{"compound": "Ti₃Cu₄Si₂", "space_group": "P-62m, #189", "method": "DFT-r2SCAN", "lattice parameter a [Å]": 6.061, "cell length c [Å]": 3.819, "volumetric mass density [g/cm³]": 6.203, "average nearest-neighbor distance ⟨d_NN⟩ [Å]": 2.405, "minimum atomic pair distance r_min [Å]": 2.324}
{"compound": "L12 CoPt₃", "system": "Cu_Co, 1 in every 8 substituted", "method": "DFT-PBEsol", "lattice parameter a [Å]": 3.832, "average distance from the dopant site to its 12 nearest neighbors [Å]": 2.722, "ΔV/V (per-atom volumes) [%]": 0.140}
{"compound": "Hf3ZrTiSe10", "system": "sheet", "method": "DFT-PBEsol", "lattice parameter a [Å]": 7.349, "b lattice parameter [Å]": 15.99, "thickness between the outermost atoms [Å]": 3.226}
{"compound": "CaYO₂Cl", "space_group": "C2/m, #12", "system": "S_Cl, 1 in every 6 substituted", "method": "DFT-HSE06", "lattice parameter a [Å]": 12.13, "b lattice parameter [Å]": 3.970, "cell length c [Å]": 8.011, "average distance from the impurity site to its closest neighbour [Å]": 2.811, "ΔV/V (per-atom volumes) [%]": 0.627}
{"compound": "RuNiCu", "space_group": "P3m1, #156", "method": "DFT-r2SCAN", "lattice parameter a [Å]": 2.589, "cell length c [Å]": 6.221}
{"compound": "Sr2ZnAsBi", "space_group": "P21/m", "method": "DFT-r2SCAN", "lattice parameter a [Å]": 7.735, "b lattice parameter [Å]": 4.545, "cell length c [Å]": 9.551}
{"compound": "In4N3P", "space_group": "Pm", "method": "DFT-r2SCAN", "lattice parameter a [Å]": 6.012, "b lattice parameter [Å]": 3.681, "cell length c [Å]": 6.433}
{"compound": "hexagonal molybdenum ditelluride", "system": "Ca_Mo, 1 in every 8 substituted", "method": "rev-vdW-DF2", "lattice parameter a [Å]": 3.564, "cell length c [Å]": 14.28, "average distance from the dopant site to its 6 nearest neighbors [Å]": 2.971, "ΔV/V (per-atom volumes) [%]": 3.316}
{"compound": "WTi₂C₂Si", "space_group": "P6₃/mmc, #194", "system": "As_Si, 1 in every 8 substituted", "method": "DFT-r2SCAN", "lattice parameter a [Å]": 3.092, "cell length c [Å]": 17.41, "average distance from the dopant site to its 6 nearest neighbors [Å]": 2.669, "ΔV/V (per-atom volumes) [%]": 0.228}
{"compound": "La₂Au₃Ag", "space_group": "Fmmm, #69", "system": "Cd_Au (site 1 of 2), 1 in every 18 substituted", "method": "DFT-r2SCAN", "lattice parameter a [Å]": 7.415, "b lattice parameter [Å]": 9.522, "cell length c [Å]": 16.58, "average distance from the dopant site to its 3 nearest neighbors [Å]": 2.725, "ΔV/V (per-atom volumes) [%]": 0.125}
{"compound": "β-Cr2N", "space_group": "P-31m", "method": "DFT-PBEsol", "lattice parameter a [Å]": 4.718, "cell length c [Å]": 4.360, "lab value": "a = 4.8, c = 4.472 Å (N sites partially disordered)"}
{"compound": "copper metasilicate (CuSiO₃)", "space_group": "P2₁/m, #11", "system": "Hf_Cu, 1 in every 6 substituted", "method": "r2SCAN+rVV10", "remark": "not the ground state", "lattice parameter a [Å]": 2.862, "b lattice parameter [Å]": 9.024, "cell length c [Å]": 4.576, "average distance from the dopant site to its 4 nearest neighbors [Å]": 2.002, "ΔV/V (per-atom volumes) [%]": 4.722}
{"compound": "Hf₂TiTaN", "space_group": "P4/mmm, #123", "method": "DFT-r2SCAN", "lattice parameter a [Å]": 4.476, "cell length c [Å]": 4.109}
{"compound": "TiPdIn", "system": "(10-10) surface slab, roughly 8 angstroms thick", "method": "DFT-PBEsol", "lattice parameter a [Å]": 4.613, "b lattice parameter [Å]": 5.482, "average nearest-neighbor distance ⟨d_NN⟩ [Å]": 2.647, "thickness between the outermost atoms [Å]": 6.976}
{"compound": "GaAl₃N₄", "space_group": "Cc, #9", "system": "Zn_Ga, 1 in every 4 substituted", "method": "DFT-r2SCAN", "lattice parameter a [Å]": 10.78, "b lattice parameter [Å]": 6.223, "cell length c [Å]": 5.405, "average distance from the dopant site to its 4 nearest neighbors [Å]": 2.007, "ΔV/V (per-atom volumes) [%]": 0.370}
{"compound": "SrCa₃Hf₄O₁₂", "space_group": "Pm, #6", "system": "Ba_Ca (site 2 of 3), 1 in every 6 substituted", "method": "DFT-HSE06", "lattice parameter a [Å]": 5.672, "b lattice parameter [Å]": 8.069, "cell length c [Å]": 5.780, "average distance from the dopant site to its 8 nearest neighbors [Å]": 2.753, "ΔV/V (per-atom volumes) [%]": 1.999}
{"compound": "TiMn₂O₆", "space_group": "P-31m, #162", "method": "DFT-r2SCAN", "remark": "not the ground state", "lattice parameter a [Å]": 4.782, "cell length c [Å]": 4.300, "volumetric mass density [g/cm³]": 4.948, "average nearest-neighbor distance ⟨d_NN⟩ [Å]": 1.892, "minimum atomic pair distance r_min [Å]": 1.881}
{"compound": "thulium (Tm)", "system": "(001) surface slab, roughly 8 angstroms thick", "method": "DFT-PBEsol", "remark": "doubtful", "lattice parameter a [Å]": 3.545, "average nearest-neighbor distance ⟨d_NN⟩ [Å]": 3.545, "thickness between the outermost atoms [Å]": 5.030}
{"compound": "PtIn₂", "space_group": "Fm-3m, #225", "system": "Ge_In, 1 in every 16 substituted", "method": "DFT-r2SCAN", "lattice parameter a [Å]": 6.380, "average distance from the dopant site to its 4 nearest neighbors [Å]": 2.651, "ΔV/V (per-atom volumes) [%]": -1.122}
{"compound": "ZrTi₂Ni₉", "space_group": "C2/m, #12", "method": "DFT-r2SCAN", "lattice parameter a [Å]": 8.874, "b lattice parameter [Å]": 5.125, "cell length c [Å]": 6.930}
{"compound": "zinc-blende ZnS", "system": "Be_Zn, 1 in every 16 substituted", "method": "DFT-r2SCAN", "lattice parameter a [Å]": 5.354, "average distance from the dopant site to its 4 nearest neighbors [Å]": 2.151, "ΔV/V (per-atom volumes) [%]": -1.698}
{"compound": "TaMn₂Ga", "space_group": "P4/mmm, #123", "system": "Sc_Ta, 1 in every 8 substituted", "method": "DFT-r2SCAN", "lattice parameter a [Å]": 4.057, "cell length c [Å]": 3.390, "average distance from the dopant site to its 14 nearest neighbors [Å]": 2.836, "ΔV/V (per-atom volumes) [%]": 1.676}
{"compound": "Ta₃AlC₂ MAX phase", "system": "In_Ta (3-fold site), 1 in every 24 substituted", "method": "DFT-r2SCAN", "lattice parameter a [Å]": 3.098, "cell length c [Å]": 19.24, "average distance from the dopant site to its 3 nearest neighbors [Å]": 2.488, "ΔV/V (per-atom volumes) [%]": 0.945}
{"compound": "Pt3Al", "space_group": "I4/mcm", "system": "Ni substituting for Pt (site 1 of 2), 1 in 24", "method": "DFT-r2SCAN", "lattice parameter a [Å]": 5.475, "cell length c [Å]": 7.802, "average distance from the dopant site to its 12 nearest neighbors [Å]": 2.716, "ΔV/V (per-atom volumes) [%]": -0.930}
{"compound": "PtPd₃Bi₈", "space_group": "R-3, #148", "method": "DFT-r2SCAN", "lattice parameter a [Å]": 9.547, "cell length c [Å]": 11.82, "volumetric mass density [g/cm³]": 11.68, "average nearest-neighbor distance ⟨d_NN⟩ [Å]": 2.792, "minimum atomic pair distance r_min [Å]": 2.790}
{"compound": "HfZr₃NbN₅", "space_group": "R3m, #160", "method": "DFT-r2SCAN", "lattice parameter a [Å]": 3.211, "cell length c [Å]": 39.25}
{"compound": "Rh₂Co₃", "space_group": "P-6m2, #187", "system": "Ru_Rh (next to 6 Co and 6 Rh), with 25% ruthenium", "method": "DFT-PBEsol", "lattice parameter a [Å]": 2.588, "cell length c [Å]": 20.31, "average distance from the dopant site to its 12 nearest neighbors [Å]": 2.551, "ΔV/V (per-atom volumes) [%]": -0.710}
{"compound": "Fe₂Ir₄Pt₃", "space_group": "C2/m, #12", "method": "DFT-PBEsol", "remark": "not the ground state", "lattice parameter a [Å]": 8.450, "b lattice parameter [Å]": 3.840, "cell length c [Å]": 8.068, "volumetric mass density [g/cm³]": 19.54, "average nearest-neighbor distance ⟨d_NN⟩ [Å]": 2.643, "β (conventional cell) [degrees]": 107.9}
{"compound": "monoclinic wolframite scandium niobate", "system": "Y_Sc, 1 in every 4 substituted", "method": "DFT-r2SCAN", "lattice parameter a [Å]": 4.895, "b lattice parameter [Å]": 5.681, "cell length c [Å]": 5.137, "average distance from the dopant site to its 6 nearest neighbors [Å]": 2.249, "ΔV/V (per-atom volumes) [%]": 2.221}
{"compound": "Rh₂In₅", "space_group": "C2/m, #12", "method": "DFT-r2SCAN", "lattice parameter a [Å]": 9.622, "b lattice parameter [Å]": 4.103, "cell length c [Å]": 7.897}
{"compound": "Hg₃ZnTe₄", "space_group": "Amm2, #38", "system": "As_Te (next to 3 Hg and 1 Zn), with 25% arsenic", "method": "DFT-r2SCAN", "lattice parameter a [Å]": 4.414, "b lattice parameter [Å]": 9.011, "cell length c [Å]": 12.62, "average distance from the dopant site to its 4 nearest neighbors [Å]": 2.555, "ΔV/V (per-atom volumes) [%]": -6.827}
{"compound": "TaNi₃Al₂", "space_group": "P4/mmm, #123", "method": "DFT-r2SCAN", "lattice parameter a [Å]": 2.831, "cell length c [Å]": 9.333, "volumetric mass density [g/cm³]": 9.123, "average nearest-neighbor distance ⟨d_NN⟩ [Å]": 2.490, "mean nearest-neighbour (NN) distance of nickel for a coordination number of 8 [Å]": 2.540}